Computed values

We ran harmonic transition-state theory on optB88-vdW//rev-vdW-DF2 on the reaction Ru(CH3CH(CH2)CH3)Cl3* → Ru(CH3C(CH2)CH3)Cl3* + H* on Al-terminated RuAl(100) (remark: the same calculation in rev-vdW-DF2 missed its lab check on barriers; the barrier may be too low, as DFT didn't follow the whole path) and found that its log10 of the forward rate constant in s⁻¹ at 200 °C is 8.7, its log10 of the forward rate constant in s⁻¹ at 300 °C is 9.4, its log10 of the forward rate constant in s⁻¹ at 400 °C is 9.9 and its log10(k_rev/s⁻¹) at 300 °C, per site at unit coverages is 7.9.

We ran r2SCAN+rVV10 on AlCl3 adsorbed on β-Si3N4(0001) with 6.0 F and 6.0 NH per nm² (coverage 0.67 per nm², intact) and found that its net Bader charge of the adsorbate is 0.05 e and its VL shift upon adsorption is 0.66 eV.

When a full inhibitor layer of (3-aminopropyl)triethoxysilane (bound by APTES → SiC9H22NO3* + ½ H2) on clean Ru(0001) (inhibitor coverage 1.3 nm⁻² (molecules), 1.57 nm² cell) is calculated with RPBE//r2SCAN+rVV10 (remark: r2SCAN+rVV10 missed its lab check on layers' densities and losses), the layer-averaged reaction energy per molecule is 1.07 eV and the reaction energy for returning the most weakly bound molecule to the layer is 1.64 eV.

When the reaction O-H* + CoCp(CO)2 → O-Co(CO)2* + CpH (CoCp(CO)2 = dicarbonyl(cyclopentadienyl)cobalt) on methylated a-SiO₂ slab modeling SiOCH, bearing 2.8 Si-CH₃ groups and 1.4 OH groups per nm² (1.45 nm² surface unit cell) is calculated with ωB97M-V//r2SCAN+rVV10 (remark: not checked against measurements; one patch of a glass that a learned potential made; the slab may have a lower form), the ΔE, separated reactants → adsorbed products is 0.65 eV.

When Ga- and F-doped o-ZrO₂ (Pca2₁), Ga on 12.5% of cation sites and F on 6.25% of anion sites (stress-free, one Zr₂₈Ga₄O₆₀F₄ SQS, monodomain, 1 = long axis, 3 = polarization direction with fluorite as the nonpolar reference) is calculated with DFT-r2SCAN (remark: not checked against measurements; functionals disagree widely), the thin-film piezoelectric coefficient d33,f along c, substrate-clamped is -3.64 pm/V.

We ran DFT-r2SCAN on Cl_O in amorphous In-Ga oxide (In:Ga = 1:2) (former O site (4 × Ga, originally 1.88, 1.94, 2.03, 2.07 Å), EF at CB edge, vs. 1/2 Cl₂ and 1/2 O₂) (remark: a learned potential made the glass; not checked against measurements; one site in one model; includes a lasting rearrangement of the glass) and found that its formation energy in charge state +1 is 2.97 eV and its formation energy in charge state -1 is 4.43 eV.

We ran PBEsol ΔSCF on HSE06 geometries on the mean line of the regular O atoms inside the amorphous HfO2 in a stack of amorphous HfO2 on amorphous InGaZnO4 (remark: one small model of the interface; the band offset between the layers probably has the wrong sign) and found that its O 1s core-level shift with respect to the mean binding energy in the a-InGaZnO₄ interior is -0.61 eV.

When polar orthorhombic ZrO₂ with Ti substituting for 6.25% of the cations (stress-free, one Zr₃₀Ti₂O₆₄ SQS, monodomain, 1 = long axis, 3 = polarization direction with fluorite as the nonpolar reference) is calculated with DFT-r2SCAN (remark: not checked against measurements), the elastic constant C44 is 80 GPa, the elastic constant C55 is 68 GPa and the elastic constant C66 is 112 GPa.

We ran PBEsol (partly with r2SCAN force constants) + T-matrix on H on As's site in zinc-blende GaAs [F-43m] (charge -2, H relaxed off the site, like an interstitial beside a vacancy) (remark: not checked against measurements; the defect's scattering is probably a little low; a weak resonance can come from the cell's size; from a small supercell, whose images affect the defect strongly; rough, as an atom is too loosely held to be harmonic; rough, as it relaxed to another structure than r2SCAN's; that move may be an artifact of one k-point; rough, as its distortion may be an artifact of one k-point) and found that its frequency of resonant phonon scattering is 0.74 THz.

When layered hexagonal (held flat) GaN with Mg on 6.25% of the cation sites and compensating vacancies on 2.08% of the N sites (stress-free, one quasi-random Ga45Mg3N47 cell) is calculated with r2SCAN+rVV10, the cell volume divided by the number of cation sites is 22.25 Å^3 and the c/a ratio is 1.386.

We ran ωB97X-D3(BJ) on gaseous IrCl(CO)2⁺ (doublet, cation of: dicarbonylchloroiridium) and found that its zero-point energy EZP is 0.498 eV, its harmonic frequency of the softest vibrational mode is 70 cm-1 and its highest harmonic vibrational frequency is 2303 cm-1.

When an O atom (bonded to 3 In and 1 Zn at 1.91 to 2.29 Å) in amorphous oxide with a metal composition of In:Ga:Zn = 3:1:2 (quenched structure 3, no defects) is calculated with LAK on r2SCAN geometries (remark: such values missed their lab check; a learned potential made the glass), the ¹⁷O QCC (C_Q) is -1.53 MHz.